Calculated properties

When wurtzite-derived zinc titanium nitride (010) (slab thickness = 13.0 Å) is calculated with PET-OMAD-S (machine-learned potential), the surface energy γ is 1.73 J/m^2. We ran BEEF-vdW on the (001) surface of Ti2NbSi6 in C222 (19.7 Å film) (remark: doubtful: it includes the strain energy of another functional's geometry) and found that its surface energy γ is 2.11 J/m^2. When CaTiN2 (100) in Pmmn, no. 59 (slab thickness = 7.2 Å) is calculated with HISS (remark: doubtful: it includes the strain energy of another functional's geometry), the surface energy γ is 1.36 J/m^2. We ran DFT-PBEsol on the (10-10) surface of AlTiSiN in P63mc (4.9 Å film) (remark: doubtful: the cells may differ in a second way, such as a distortion that only some of them made, so their differences needn't come from the stated change) and found that its surface energy γ is 1.43 J/m^2. We ran DFT (LDA) on Cu2In2Sb (100) in C2/m, no. 12 (slab thickness = 12.8 Å) (remark: doubtful: it includes the strain energy of another functional's geometry) and found that its surface energy γ is 0.65 J/m^2. When ZrPd2Au (100) in I4/mmm, no. 139 (slab thickness = 6.0 Å) is calculated with DFT-HSE06 (remark: doubtful: it includes the strain energy of another functional's geometry), the surface energy γ is 1.91 J/m^2. We ran DFT-HSE06 on PbHg4Se5 (100) in Imm2, no. 44 (slab thickness = 8.8 Å) and found that its surface energy γ is 0.13 J/m^2. When the (100) surface of PdPtGe in I-4m2 (6.0 Å film) is calculated with DFT (LDA) (remark: doubtful: it includes the strain energy of another functional's geometry), the surface energy γ is 1.59 J/m^2.